## Y₂Si (P-62m)
r2SCAN results
maximum local magnetic moment: 0.47 Bohr magnetons
magnetization: 0.30 T
magnitude of the spin polarisation P at the Fermi energy: 70 %
E(lowest non-FM order) − E(FM): 31 meV per magnetic atom

## Mn5PtAs2 (P4/nmm)
r²SCAN+rVV10 results
maximum local magnetic moment: 4.00 Bohr magnetons
magnetization: 0.00 T
magnitude of the spin polarisation P at the Fermi energy: 0.00 %
E(lowest non-FM order) − E(FM): -171 meV per magnetic atom